Calculated properties

1. reaction Co(EtCp)2(g) + 14 NH3(g) → Co(s) + 14 HCN(g) + 23 H2(g): r2SCAN+rVV10//rev-vdW-DF2 (remark: this method missed its lab check, putting depositions too far uphill) reaction energy (electronic) 33.89 eV, reaction free energy at 200 °C with each gas at 1 bar 14.52 eV, reaction free energy at 300 °C with each gas at 1 bar 11.60 eV, reaction free energy at 400 °C with each gas at 1 bar 8.61 eV
2. the reaction 2 Co(EtCp)2(g) + SiHCl3(g) → Co2Si(s) + 11/3 cyclo[C(CHCH3)CHCHCHCH](g) + 7/6 C2H4(g) + 3 HCl(g): RPBE//rev-vdW-DF2 (remark: this method missed its lab check, putting depositions too far uphill) reaction energy (electronic) 3.77 eV, reaction free energy at 200 °C with each gas at 1 bar -0.31 eV, reaction free energy at 300 °C with each gas at 1 bar -1.07 eV, reaction free energy at 400 °C with each gas at 1 bar -1.82 eV
3. reaction MoF5(g) + 13 SiHCl3(g) → MoSi2(s) + 27/4 SiCl4(g) + 4 SiCl3F(g) + 1/4 SiF4(g) + 13/2 H2(g): rev-vdW-DF2 (remark: this method missed its lab check, putting depositions too far uphill) reaction energy (electronic) -6.88 eV, reaction free energy at 200 °C with each gas at 1 bar -7.87 eV, reaction free energy at 300 °C with each gas at 1 bar -8.02 eV, reaction free energy at 400 °C with each gas at 1 bar -8.19 eV
4. the reaction 7 Al(C2H5)3(g) + ZrCl4(g) → ZrAl3(s) + 4 Al(C2H5)2Cl(g) + 13 C2H4(g) + 13/2 H2(g): r2SCAN+rVV10//rev-vdW-DF2 (remark: this method missed its lab check, putting depositions too far uphill) reaction energy (electronic) 11.58 eV, reaction free energy at 200 °C with each gas at 1 bar 0.39 eV, reaction free energy at 300 °C with each gas at 1 bar -1.56 eV, reaction free energy at 400 °C with each gas at 1 bar -3.51 eV
5. reaction NbCp(CO)4(g) + 10/3 SiH2I2(g) → NbSi2(s) + 5/3 CH3CCH(g) + 4/3 SiI2(g) + 4 CO(g) + 1/2 H2(g) + 4 HI(g): RPBE//rev-vdW-DF2 (remark: this method missed its lab check, putting depositions too far uphill) reaction energy (electronic) 7.69 eV, reaction free energy at 200 °C with each gas at 1 bar 2.36 eV, reaction free energy at 300 °C with each gas at 1 bar 1.34 eV, reaction free energy at 400 °C with each gas at 1 bar 0.33 eV
6. the reaction 5 Mo((CH3)3CN)2(N(CH3)2)2(g) + 3 SiH3CH3(g) → Mo5Si3(s) + 10 CH3C(CH2)CH3(g) + 3 CH3NCH2(g) + 17 HCN(g) + 28 H2(g): r2SCAN+rVV10//rev-vdW-DF2 (remark: this method missed its lab check, putting depositions too far uphill) reaction energy (electronic) 43.83 eV, reaction free energy at 200 °C with each gas at 1 bar 3.19 eV, reaction free energy at 300 °C with each gas at 1 bar -3.81 eV, reaction free energy at 400 °C with each gas at 1 bar -10.86 eV
7. reaction RuCl2(CO)3(g) + Al(CH3)3(g) → RuAl(s) + 1/2 C2H6(g) + 2 CH3Cl(g) + 3 CO(g): r2SCAN+rVV10//rev-vdW-DF2 (remark: this method missed its lab check, putting depositions too far uphill) reaction energy (electronic) 1.14 eV, reaction free energy at 200 °C with each gas at 1 bar -0.89 eV, reaction free energy at 300 °C with each gas at 1 bar -1.29 eV, reaction free energy at 400 °C with each gas at 1 bar -1.68 eV
8. reaction W(CO)6(g) + 9/2 N2H4(g) → W(s) + 6 HCN(g) + 3/2 N2(g) + 6 H2O(g): RPBE//rev-vdW-DF2 (remark: this method missed its lab check, putting depositions too far uphill) reaction energy (electronic) 0.66 eV, reaction free energy at 200 °C with each gas at 1 bar -5.79 eV, reaction free energy at 300 °C with each gas at 1 bar -6.96 eV, reaction free energy at 400 °C with each gas at 1 bar -8.13 eV
9. the reaction 3 HfN(s) + NH3(g) → Hf3N4(s) + 3/2 H2(g): rev-vdW-DF2 (remark: not checked against measurements) reaction energy (electronic) -0.07 eV, reaction free energy at 200 °C with each gas at 1 bar -0.45 eV, reaction free energy at 300 °C with each gas at 1 bar -0.47 eV, reaction free energy at 400 °C with each gas at 1 bar -0.50 eV
10. reaction Rh(acac)(cod)(g) → Rh(s) + Hacac(g) + 4 C2H2(g) + 3/2 H2(g), Hacac: acetylacetone (enol), acac: acetylacetonate, cod: 1,5-cyclooctadiene: r2SCAN+rVV10//rev-vdW-DF2 (remark: this method missed its lab check, putting depositions too far uphill) reaction energy (electronic) 10.51 eV, reaction free energy at 200 °C with each gas at 1 bar 5.35 eV, reaction free energy at 300 °C with each gas at 1 bar 4.43 eV, reaction free energy at 400 °C with each gas at 1 bar 3.51 eV
11. reaction ZrCl₄(g) + 8 SiH₃Cl(g) → ZrSi₂(s) + 6 SiCl₂(g) + 12 H₂(g), per ZrCl₄ consumed: RPBE//rev-vdW-DF2 (remark: this method missed its lab check, putting depositions too far uphill) reaction energy (electronic) 8.57 eV, reaction free energy at 200 °C with each gas at 1 bar 2.74 eV, reaction free energy at 300 °C with each gas at 1 bar 1.66 eV, reaction free energy at 400 °C with each gas at 1 bar 0.57 eV
12. reaction NiCp2(g) + 5 H2(g) → Ni(s) + 5 C2H4(g): RPBE//rev-vdW-DF2 (remark: this method missed its lab check, putting depositions too far uphill) reaction energy (electronic) -1.82 eV, reaction free energy at 200 °C with each gas at 1 bar -1.21 eV, reaction free energy at 300 °C with each gas at 1 bar -1.23 eV, reaction free energy at 400 °C with each gas at 1 bar -1.23 eV
13. reaction Ru(chd)(CO)3(g) + 4/3 O3(g) → Ru(s) + C6H6(g) + 3 CO2(g) + H2O(g), chd: 1,3-cyclohexadiene: r2SCAN+rVV10//rev-vdW-DF2 (remark: this method missed its lab check, putting depositions too far uphill) reaction energy (electronic) -11.69 eV, reaction free energy at 200 °C with each gas at 1 bar -13.22 eV, reaction free energy at 300 °C with each gas at 1 bar -13.55 eV, reaction free energy at 400 °C with each gas at 1 bar -13.87 eV
14. reaction Mo((CH3)3CN)2(N(CH3)2)2(g) + NH3(g) → MoN(s) + 2 CH3C(CH2)CH3(g) + 4 HCN(g) + 13/2 H2(g): RPBE//rev-vdW-DF2 (remark: this method missed its lab check, putting depositions too far uphill) reaction energy (electronic) 7.53 eV, reaction free energy at 200 °C with each gas at 1 bar -1.21 eV, reaction free energy at 300 °C with each gas at 1 bar -2.67 eV, reaction free energy at 400 °C with each gas at 1 bar -4.13 eV
15. Ti₅Si₃ deposition via 5 Ti(CH₃)Cl₃(g) + 18 SiH₄(g) → Ti₅Si₃(s) + 15 SiH₃Cl(g) + 11 H₂(g) + 5 CH₄(g): RPBE//rev-vdW-DF2 (remark: this method missed its lab check, putting depositions too far uphill) reaction energy (electronic) -2.17 eV, reaction free energy at 200 °C with each gas at 1 bar -5.77 eV, reaction free energy at 300 °C with each gas at 1 bar -6.56 eV, reaction free energy at 400 °C with each gas at 1 bar -7.38 eV
16. reaction Ti(C6H6)2(g) + Si2H6(g) → TiSi2(s) + C6H6(g) + 3 C2H2(g) + 3 H2(g): optB88-vdW//rev-vdW-DF2 (remark: this method missed its lab check, putting depositions too far uphill) reaction energy (electronic) 5.23 eV, reaction free energy at 200 °C with each gas at 1 bar 1.58 eV, reaction free energy at 300 °C with each gas at 1 bar 0.90 eV, reaction free energy at 400 °C with each gas at 1 bar 0.20 eV